Computed values

Q: What does CAM-B3LYP give for SrGa2S2Se2 (Cccm)?
A: The calculated energy band gap is 6.3 eV.

Task: estimate the PBEsol result for YCuSnSe2S (Cc).
Answer: calculated energy band gap 1.0 eV